Calculated properties

| Compound | Symmetry | Functional | Remark | Energy of formation [eV per atom] |
|---|---|---|---|---|
| tetragonal AgGa2Ge | P4/mmm | WC | - | 0.10 |
| monoclinic Au3Co2NiO6 | C2/m | HSE | not the ground state | -0.85 |
| rhombohedral Y6CoO12 | R-3 | r²SCAN | - | -3.16 |
| Sr4ZnIn | P4/mmm | AM05 | - | -0.21 |
| orthorhombic V5Pt | Cmmm | HSE | - | -0.33 |
| tetragonal MgCdS2 | I-42d | LDA | - | -1.10 |
| cubic Ti2MnRu | Fm-3m | RPA@PBEsol | doubtful: it includes the strain energy of another functional's geometry | -0.49 |
| Mg2SSe | I-42d | LDA | - | -1.37 |